Simulation summary

r2SCAN+rVV10 run on CaCu8As4 (I4/m), (101) facet, thickness t = 7.1 Å finished: N(E) within ~0.2 eV of EF = 0.416 states/eV per atom
HISS run on Ag4Al3 (Cm), (010) facet, thickness t = 7.4 Å finished: N(E) within ~0.2 eV of EF = 0.247 states/eV per atom
r2SCAN+D3(BJ) run on Sc6Se2S3 (C2/m), (010) facet, thickness t = 11.0 Å finished: N(E) within ~0.2 eV of EF = 0.659 states/eV per atom
DFT (PBEsol) run on TiIr5 (Cmmm), (010) surface, 11.6 Å film finished: N(E) within ~0.2 eV of EF = 0.988 states/eV per atom
HISS run on RuCoNi (C2/m), (100) facet, thickness t = 15.7 Å finished: N(E) within ~0.2 eV of EF = 0.298 states/eV per atom, spin polarization P close to the Fermi level = -13.22 %, maximum local spin moment = 2.086 μB
r2SCAN meta-GGA run on Sc4InC2S (P-6m2) finished: N(E) within ~0.2 eV of EF = 0.260 states/eV per atom
DFT-LDA run on Zr3Fe2Ir (P4/mmm), (110) facet, thickness t = 4.5 Å finished: N(E) within ~0.2 eV of EF = 1.297 states/eV per atom, spin polarization P close to the Fermi level = -43.61 %, maximum local spin moment = 1.633 μB
DFT-LDA run on Sc3In2Se6 (C2/m), (010) facet, thickness t = 5.8 Å finished: N(E) within ~0.2 eV of EF = 0.733 states/eV per atom
optB88-vdW run on HfTi2Al2 (P4/mbm), (100) facet, thickness t = 3.7 Å finished: N(E) within ~0.2 eV of EF = 1.350 states/eV per atom
r2SCAN meta-GGA run on Y6SiTe3S2 (C2/m), (010) facet, thickness t = 12.2 Å finished: N(E) within ~0.2 eV of EF = 0.501 states/eV per atom
DFT (PBEsol) run on BaPd2Al (Pmmn), (100) facet, thickness t = 8.6 Å finished: N(E) within ~0.2 eV of EF = 0.468 states/eV per atom
optPBE-vdW run on PdAuSnSb, film with its surfaces parallel to the (11-20) planes, film thickness ~8 Å finished: N(E) within ~0.2 eV of EF = 0.449 states/eV per atom